Calculated properties

Co(CO)₃(NO) on the bare (101) surface of anatase TiO₂, undissociated, 0.86 molecules/nm²; RPBE-D3//r²SCAN+rVV10 (remark: not checked against measurements); adsorption energy (negative if bound) -0.45 eV
GeCl₄ on fluorinated monoclinic HfO₂(-111) with 18.3 F/nm², undissociated, 0.76 molecules/nm²; rev-vdW-DF2//r²SCAN+rVV10 (remark: not checked against measurements; the surface is metastable, as it has a lower form); adsorption energy (negative if bound) -0.36 eV
(1,3-cyclohexadiene)(methylcyclopentadienyl)iridium adsorbed on α-cristobalite SiO2(101) with 4.9 single silanols per nm², undissociated, 0.61 molecules/nm²; r²SCAN+rVV10 (remark: this method missed its lab check); adsorption energy (negative if bound) -0.92 eV
C2H6 adsorbed on a free monolayer of MoS2, with one top S in 16 missing, coverage 0.72 per nm², intact; rev-vdW-DF2//r²SCAN+rVV10 (remark: not checked against measurements); adsorption energy (negative if bound) -0.24 eV
ZnCl₂ on the (111) surface of copper; optB88-vdW//rev-vdW-DF2 (remark: the same calculation in rev-vdW-DF2 missed its lab check; some starts fell apart, so it may be short-lived); adsorption energy (negative if bound) -1.33 eV; formation energy (against Zn(s), HCl(g) and H2(g)) -2.21 eV
HCl on the clean W-terminated WC(0001) surface, undissociated, 1.14 molecules/nm²; RPBE (remark: the same calculation in r2SCAN+rVV10 missed its lab check; at best metastable, as a reacted form is lower in r2SCAN+rVV10); adsorption energy (negative if bound) 0.03 eV
cyclo[CH(CH(CH3)2)CH2CH2CH(CH3)CH2CH2] adsorbed on Ru(10-11); rev-vdW-DF2 (remark: this method missed its lab check); adsorption energy (negative if bound) -1.24 eV; formation energy (against CH4(g) and H2(g)) 4.99 eV
HI adsorbed on Si(100)-(2×1), with one Cl on each dimer atom, coverage 0.85 per nm², intact; RPBE-D3//r²SCAN+rVV10 (remark: not checked against measurements); adsorption energy (negative if bound) -0.16 eV